First-principles data

When Ca2O(O2) (P2/c) is calculated with HSE06, the calculated least direct gap is 4.84 eV.
When potassium scandium telluride (KScTe₂) (Fd3̄m, cubic) is calculated with r²SCAN+rVV10, the density is 4.44 g/cm³ and the cohesive energy is 3.96 eV/atom.
When CaSi₂S₅ (Cmce, orthorhombic) is calculated with r2SCAN, the magnetic moment is 0.00 μB per atom.
When a (102)-oriented surface of mercury beryllium telluride (HgBe₃Te₄) (I4̄2m, tetragonal) is calculated with r²SCAN+rVV10, the surface energy is 0.44 J/m².